Simulation summary

We ran r²SCAN on Mg4TiTa3N8 (R-3m) and found that its plasma frequency is 4.85 eV, its rms Fermi velocity is 6.08 ×10⁵ m/s, its resistivity times mean free path is 13.2 ×10⁻¹⁶ Ω m², its lowest plasma frequency is 2.81 eV, its highest plasma frequency is 5.60 eV and its resistivity times mean free path along best axis is 10.0 ×10⁻¹⁶ Ω m².

When BiTiWO6 (C2) is calculated with r2SCAN+U shifted to the HSE06 gap, the computed onset above band gap is 0.27 eV, the onset of direct absorption at 10 per μm is 1.68 eV, the direct absorption at 589 nm is 3.9 per μm and the efficiency of an ideal solar cell 0.5 μm thick by direct absorption is 23.0 %.